* the reaction cyclo[C(C(C)(CH3))CHCHC(CO)CHCH]* → cyclo[C(C(C)(CH2))CHCHC(CO)CHCH]* + H* on Ru(10-11): RPBE//rev-vdW-DF2 (remark: not checked against measurements) surface reaction energy ΔE, each adsorbate in its own cell -0.06 eV
* amorphous HfO2 film surface with an areal OH density of 6.7/nm², reaction O-H* + HfCp2Cl2 → O-Hf(C5H5)Cl2* + CpH (HfCp2Cl2 = dichlorobis(cyclopentadienyl)hafnium) at a full inhibitor layer of butanethiol (bound by BuSH + OH* → C4H9S* + H2O; 3.3 per nm²), less one molecule per cell,, supercell area of 1.19 nm²: r2SCAN+rVV10 (remark: not checked against measurements; one patch of a glass that a learned potential made) reaction energy before product desorption, relative to the separated reactants -0.99 eV, reaction energy including product desorption, relative to the separated reactants -0.66 eV
* SiH2F(ads) → SiHF(ads) + H(ads) on Ni-terminated δ-Ni2Si(100) (axes b < a < c): rev-vdW-DF2 (remark: not checked against measurements) surface reaction energy ΔE, each adsorbate in its own cell 0.32 eV
* Si(111) covered by 1 ML H (one per top Si atom), etch step (*Si)SiCl3 → *SiCl + SiCl2(g) (SiCl2 leaving; once the site has reacted with 2 HCl), cell area 1.15 nm²: RPBE//r2SCAN+rVV10 (remark: not checked against measurements) surface reaction energy before product desorption 0.94 eV
* loss of one H atom from adsorbed CH3C(CH3)NCH to the Ni/Si-terminated NiSi(111) surface, leaving CH3C(CH3)NC* and H*: r2SCAN+rVV10//rev-vdW-DF2 (remark: not checked against measurements) surface reaction energy ΔE, each adsorbate in its own cell 0.04 eV
* clean W(110), reaction [C4H10O3P]H* + Hf(NEtMe)4 → [C4H10O3P]Hf(NEtMe)3* + HNEtMe (Hf(NEtMe)4 = tetrakis(ethylmethylamido)hafnium) at a full inhibitor layer of butylphosphonic acid (bound by BuPO3H2 → PC4H10O3* + ½ H2; 5.4 per nm²), less one molecule per cell,, supercell area of 1.48 nm²: r2SCAN+rVV10 (remark: not checked against measurements; a chelated product may be lower; a product has no bond to the surface, and might desorb; the reference layer relaxed to a lower form; the separated products may be too high) reaction energy including product desorption, relative to the separated reactants 0.09 eV
* clean TiN(100) surface, reaction RuCp2 → Ru(C5H5)* + C5H5* (RuCp2 = bis(cyclopentadienyl)ruthenium), supercell area of 1.16 nm²: RPBE//r2SCAN+rVV10 (remark: not checked against measurements) reaction energy before product desorption, relative to the separated reactants 0.62 eV
* clean Cu(111), reaction SiH2Cl* → SiH2* + Cl* (further dissociation; following SiH2Cl2 → SiH2Cl* + Cl*; the grafted Si is bonded to three Cu of the surface), surface supercell of 0.88 nm²: r2SCAN+rVV10 (remark: not checked against measurements) ΔE_rxn 0.00 eV